Simulation summary

When H at an interstitial site (H<sub>i</sub>) in zinc beryllium telluride Zn<sub>3</sub>BeTe<sub>4</sub> (space group I-42m, no. 121) is calculated with r2SCAN+rVV10 with HSE06 band edges, the (+/−) transition level above the valence band is 0.84 eV and the (+/−) transition level below the conduction band is 1.94 eV. When a H-site vacancy (VH) in C<sub>20</sub>H<sub>4</sub>F<sub>10</sub>O<sub>6</sub> (space group P2<sub>1</sub>/c, no. 14) (Wyckoff 4e, x = 0.15, y = 0.67, z = 0.42) is calculated with HSE, the (+/0) donor level above the valence band is 0.79 eV, the donor ionization energy (+/0) is 3.87 eV, the acceptor ionization energy (0/−) is 3.92 eV and the (0/−) acceptor level below the conduction band is 0.74 eV. We ran r2SCAN+rVV10 with HSE06 band edges on a Te-on-Pb antisite defect (TePb) in rock-salt lead telluride (space group Fm-3m, no. 225) (remark: further charges may be stable) and found that its (2+/+) double donor level above the valence band is 0.49 eV, its (2+/+) double donor level below the conduction band is 0.66 eV, its (+/2−) transition level above the valence band is 0.57 eV and its (+/2−) transition level below the conduction band is 0.58 eV. We ran r2SCAN with HSE06 band edges on F incorporated on the Se sublattice (FSe) in ZnAlAsSe (space group R3m, no. 160) and found that its (+/−) transition level above the valence band is 1.69 eV and its (+/−) transition level below the conduction band is 0.73 eV. We ran HSE on N incorporated on the O sublattice (NO) in strontium lanthanum gallate (space group I4mm, no. 107) (4b site (0, 0.5, 0.15)) (remark: further charges may be stable) and found that its (3+/2+) triple donor level above the valence band is 1.42 eV, its (3+/2+) triple donor level below the conduction band is 3.36 eV, its (2+/+) double donor level above the valence band is 1.51 eV, its (2+/+) double donor level below the conduction band is 3.27 eV, its (+/0) donor level above the valence band is 1.83 eV and its donor ionization energy (+/0) is 2.95 eV. We ran r2SCAN with HSE06 band edges on interstitial La in La3AlO6 (space group Cmc21) and found that its acceptor ionization energy (0/−) is 5.50 eV and its (0/−) acceptor level below the conduction band is 0.30 eV. When H at an interstitial site (H<sub>i</sub>) in SrZnPF (space group P4/nmm, no. 129) is calculated with HSE, the (+/−) transition level above the valence band is 1.44 eV and the (+/−) transition level below the conduction band is 0.27 eV. We ran HSE on Al incorporated on the Mg sublattice (AlMg) in MgCd<sub>2</sub>Se<sub>2</sub>S (space group Cmc2<sub>1</sub>, no. 36) and found that its (+/0) donor level above the valence band is 2.43 eV and its donor ionization energy (+/0) is 0.04 eV. We ran HSE on S incorporated on the P sublattice (SP) in cadmium diphosphide (space group I4<sub>1</sub>22, no. 98) and found that its (+/0) donor level above the valence band is 1.35 eV and its donor ionization energy (+/0) is 0.02 eV. When In on Cd's site in Cd4ZnSe5 (space group R3m) (site 3a at 0 0 0.4) is calculated with r2SCAN+rVV10 with HSE06 band edges, the (+/0) donor level above the valence band is 1.55 eV and the donor ionization energy (+/0) is 0.02 eV. We ran r2SCAN with HSE06 band edges on P incorporated on the S sublattice (PS) in magnesium sulfide (space group R3m, no. 160) (crystallographic site 3a located at 0, 0, 0.31) and found that its (3+/2+) triple donor level above the valence band is 0.43 eV, its (3+/2+) triple donor level below the conduction band is 4.10 eV, its (2+/+) double donor level above the valence band is 0.88 eV, its (2+/+) double donor level below the conduction band is 3.65 eV, its (+/0) donor level above the valence band is 1.20 eV and its donor ionization energy (+/0) is 3.33 eV. When Cr incorporated on the Zn sublattice (CrZn) in sanmartinite (zinc tungstate) is calculated with HSE, the (3+/2+) triple donor level above the valence band is 0.28 eV, the (3+/2+) triple donor level below the conduction band is 4.11 eV, the (2+/+) double donor level above the valence band is 0.75 eV, the (2+/+) double donor level below the conduction band is 3.64 eV, the (+/0) donor level above the valence band is 3.82 eV and the donor ionization energy (+/0) is 0.56 eV. When Mg on In's site in InSbS3 (space group Pnma) is calculated with r2SCAN+rVV10 with HSE06 band edges (remark: further charges may be stable), the (3+/−) transition level above the valence band is 0.59 eV and the (3+/−) transition level below the conduction band is 1.55 eV. When interstitial H in ScAlO3 perovskite (space group Pnma) is calculated with r2SCAN with HSE06 band edges, the (+/−) transition level above the valence band is 4.72 eV and the (+/−) transition level below the conduction band is 1.85 eV. We ran HSE on N vacancy in AlN (space group F-43m) and found that its (3+/2+) triple donor level above the valence band is 0.63 eV, its (3+/2+) triple donor level below the conduction band is 3.93 eV, its (2+/+) double donor level above the valence band is 0.99 eV, its (2+/+) double donor level below the conduction band is 3.57 eV, its (+/0) donor level above the valence band is 4.14 eV and its donor ionization energy (+/0) is 0.41 eV. When As vacancy in BaAs2O6 (space group C2/c) (site 4e at 0 0.69 0.25) is calculated with HSE, the (+/0) donor level above the valence band is 2.14 eV, the donor ionization energy (+/0) is 2.86 eV, the acceptor ionization energy (0/−) is 2.80 eV, the (0/−) acceptor level below the conduction band is 2.20 eV, the (−/2−) double acceptor level above the valence band is 2.84 eV and the (−/2−) double acceptor level below the conduction band is 2.16 eV. When C incorporated on the As sublattice (CAs) in potassium aluminum arsenide K<sub>3</sub>AlAs<sub>2</sub> (space group P-1, no. 2) (lattice site 2i, frac. coords [0.37, 0.28, 0.65]) is calculated with HSE, the (2+/+) double donor level above the valence band is 0.55 eV, the (2+/+) double donor level below the conduction band is 0.60 eV, the (+/0) donor level above the valence band is 0.62 eV and the donor ionization energy (+/0) is 0.54 eV. We ran r2SCAN with HSE06 band edges on a Se-site vacancy (VSe) in Ag<sub>2</sub>HgGeSeS<sub>3</sub> (space group Cm, no. 8) (remark: further charges may be stable) and found that its (2+/0) transition level above the valence band is 0.50 eV and its (2+/0) transition level below the conduction band is 0.54 eV. When Li incorporated on the Ca sublattice (LiCa) in calcium gallate (space group Pna2<sub>1</sub>, no. 33) (crystallographic site 4a located at 0.18, 0.49, 0.05) is calculated with r2SCAN with HSE06 band edges, the acceptor ionization energy (0/−) is 1.71 eV and the (0/−) acceptor level below the conduction band is 3.16 eV. We ran HSE on interstitial S (S<sub>i</sub>) in GaPSeS<sub>3</sub> (space group P1, no. 1) and found that its (2+/0) transition level above the valence band is 0.47 eV and its (2+/0) transition level below the conduction band is 2.66 eV. We ran r2SCAN+rVV10 with HSE06 band edges on a W-on-Se antisite defect (WSe) in 3R-tungsten diselenide (crystallographic site 3a located at 0, 0, 0.42) and found that its (2+/+) double donor level above the valence band is 0.14 eV, its (2+/+) double donor level below the conduction band is 1.41 eV, its (+/0) donor level above the valence band is 0.65 eV, its donor ionization energy (+/0) is 0.89 eV, its acceptor ionization energy (0/−) is 1.03 eV and its (0/−) acceptor level below the conduction band is 0.51 eV. When interstitial H in Bi2Al4O9 (space group Pbam) is calculated with HSE, the (+/−) transition level above the valence band is 3.36 eV and the (+/−) transition level below the conduction band is 0.74 eV. When W on Hf's site next to interstitial H in HfZrO4 (space group Pc) (an ordered alloy) is calculated with r²SCAN (remark: some electrons of W_Hf–H_i(-3) may be the host's own), the (2−/3−) triple acceptor level above the valence band is 4.15 eV. We ran DD-RSH-CAM on an O-site vacancy (VO) in orthorhombic perovskite YGaO<sub>3</sub> (8d: 0.2, 0.55, 0.7) and found that its (2+/+) double donor level above the valence band is 4.29 eV, its (2+/+) double donor level below the conduction band is 2.71 eV, its (+/0) donor level above the valence band is 4.55 eV, its donor ionization energy (+/0) is 2.45 eV, its (0/2−) transition level above the valence band is 6.29 eV and its (0/2−) transition level below the conduction band is 0.71 eV.